Calculated properties

| crystal | symmetry | method | average volume per atom [Å³/atom] |
|---|---|---|---|
| In4AuLiLa2 | Amm2, No. 38 | HSE | 25 |